First-principles data

HI adsorbed on bare Cu(111), coverage 1.14 per nm², intact / rev-vdW-DF2 (remark: at best metastable, as a reacted form is lower in r2SCAN+rVV10) / shortest bond from adsorbate I to surface Cu 2.79 angstrom